Simulation summary

Task: estimate the PBE+D3(BJ) result for ordered Sn0.75Si0.25S2 in C2/m.
Answer: conduction-band effective mass 0.41 m0

Task: estimate the r2SCAN meta-GGA result for GaAl2InSc4N8 in P2/m.
Answer: conduction-band effective mass 0.33 m0

Q: What does GGA-PBE give for Ti2ZrHfN4O2 in P1?
A: The conduction-band effective mass is 1.47 m0.

Q: What does PBE+D3(BJ) give for ZnHgCd3Te5 in Cm?
A: The conduction-band effective mass is 0.04 m0.

Task: estimate the GGA-PBEsol result for BaSrZr2O6 in R3m.
Answer: conduction-band effective mass 0.58 m0

Task: estimate the GGA-PBEsol result for CdZnHg4Te6 in C2 (remark: doubtful).
Answer: conduction-band effective mass 0.26 m0

Task: estimate the GGA-PBEsol result for Hf2ZrSnO8 in I-42m.
Answer: conduction-band effective mass 0.86 m0

Task: estimate the GGA-PBE result for ZnHgCdS3 in Cm.
Answer: conduction-band effective mass 0.08 m0

Q: What does DFT-LDA give for YSc3Si6N8O6 in Cm?
A: The conduction-band effective mass is 1.08 m0.

Q: What does r2SCAN meta-GGA give for Hf2GeSiO8 in C2/m?
A: The conduction-band effective mass is 0.43 m0.

Task: estimate the GGA-PBEsol result for CsRbBa2I6 in Pmn21.
Answer: conduction-band effective mass 0.96 m0

Task: estimate the LDA (VWN) result for ordered In0.5Ga0.5S in R3m.
Answer: conduction-band effective mass 0.14 m0

Task: estimate the GGA-PBE result for TiHfSrBaO6 in F-43m.
Answer: conduction-band effective mass 0.67 m0

Task: estimate the DFT-LDA result for PbCaS2 in R-3m.
Answer: conduction-band effective mass 0.25 m0

Q: What does GGA-PBEsol give for SnRb2Br3I3 in Fmm2 (remark: doubtful: the gap is so narrow that the bands may be inverted)?
A: The conduction-band effective mass is 0.21 m0.

Task: estimate the GGA-PBEsol result for Al3YPN3 in Cm.
Answer: conduction-band effective mass 0.34 m0

Task: estimate the GGA-PBEsol result for HfIn2SiO7 in Cm.
Answer: conduction-band effective mass 0.41 m0

Task: estimate the GGA-PBEsol result for Cr2CaO4 in Fd-3m.
Answer: conduction-band effective mass 1.01 m0

Q: What does GGA-PBEsol give for TiGe2O6 in C2?
A: The conduction-band effective mass is 1.04 m0.

Task: estimate the GGA-PBE result for a 2D sheet of 2H-CdI2 (2 layers thick).
Answer: conduction-band effective mass 0.46 m0

Q: What does rev-vdW-DF2 give for In2SeS in R3m?
A: The conduction-band effective mass is 0.10 m0.

Q: What does rev-vdW-DF2 give for a 2D sheet of PbBr2 in Pnma (1-layer)?
A: The conduction-band effective mass is 0.33 m0.

Q: What does GGA-PBE give for Pb3BaS2O10 in Cm?
A: The conduction-band effective mass is 0.86 m0.

Q: What does GGA-PBE give for PtCs2Cl3I3 in R3m?
A: The conduction-band effective mass is 0.74 m0.